Compound & Symmetry & Method & Calculated direct band gap [eV] & Density [g/cc] & E_compound − E_competing phases [meV atom⁻¹] \\
\hline
CaMg3CdTe5 & P1 & HSEsol & 2.98 & 4.08 & 74 \\